DFT-r2SCAN gives brannerite-type zinc metavanadate in C2/m a hole conductivity effective mass (directional harmonic mean) of 1.258 mₑ. r2SCAN+D3(BJ) gives triclinic tetrathiafulvalene (C6H4S4) (at 0.5 GPa) a hole conductivity effective mass (directional harmonic mean) of 2.279 mₑ. DFT-r2SCAN gives Na2HgMnCl6 in R3 (remark: doubtful) a hole conductivity effective mass (directional harmonic mean) of 1.214 mₑ. DFT-PBEsol predicts that FrK2NbO4 in I-42m has a hole conductivity effective mass (directional harmonic mean) of 2.658 mₑ, a VRH shear modulus G of 10.38 GPa, a Hill Young's modulus EH of 28.11 GPa, a c11 of 67.31 GPa and a c12 of 18.48 GPa. DFT (LDA) predicts that MgInF5 in C2/c (remark: doubtful) has a hole conductivity effective mass (directional harmonic mean) of 3.687 mₑ. HISS+SOC gives Ca2Lu2O5 in P4/mmm (remark: doubtful) a hole conductivity effective mass (directional harmonic mean) of 1.329 mₑ. DFT-r2SCAN predicts that Ba4Si2N4Br2ICl in P1 (on the lattice of Ba4C2N4Br2ICl) (remark: doubtful) has a hole conductivity effective mass (directional harmonic mean) of 4.015 mₑ. DFT-r2SCAN gives In2CrO6 in I-42m a hole conductivity effective mass (directional harmonic mean) of 1.710 mₑ, a VRH shear modulus G of 48.66 GPa, a Hill Young's modulus EH of 132.1 GPa, a c11 of 207.0 GPa and a c12 of 141.0 GPa. LAK gives PbSO3 in P21/m (+2.4% shear strain between [010] and [100]) a hole conductivity effective mass (directional harmonic mean) of 2.921 mₑ, an E_strain of 0.797 meV atom⁻¹ and a shear stress of 0.717 GPa. HISS predicts that RuN3O3Br in P63mc (remark: doubtful) has a hole conductivity effective mass (directional harmonic mean) of 2.171 mₑ. PBEsol+D3(BJ) gives CB4Cl6O in R3m (remark: doubtful) a hole conductivity effective mass (directional harmonic mean) of 4.241 mₑ. DFT-PBEsol predicts that stannic oxide in Fd-3m (+4.5% shear strain between [110] and [001]) (remark: doubtful) has a hole conductivity effective mass (directional harmonic mean) of 3.092 mₑ.